DFT results

compound  system  method  remark  result
H/Ge(110) at a coverage of one H on every top-layer Ge atom  etch step (*Ge)(*GeH)2Ge(CH3) + H2O(g) → (*Ge)(*GeH)Ge(CH3)(OH) + *GeH2 (H2O breaking the Ge-Ge chain bond), 1.36 nm² supercell  HSE06-D3(BJ)//r2SCAN+rVV10  r2SCAN+rVV10 missed its lab check on barriers; a higher saddle may lie on the way; the saddle covers only part of the step  reaction barrier measured from the adsorbed initial state 2.50 eV; ETS (relative to separated reactants) 2.32 eV; reverse activation barrier 0.78 eV
Si(111)-2×2 adatom surface, otherwise clean  reaction F* + H* → HF(g) (recombinative desorption) at an adatom and the nearest rest atom (Si-F and Si-H), surface cell area 1.54 nm²  r2SCAN+rVV10  this method missed its lab check on barriers  activation barrier 2.84 eV; reverse barrier from the adsorbed products 0.27 eV; maximum uphill energy along the full pathway through desorption, from any state to any later one 2.97 eV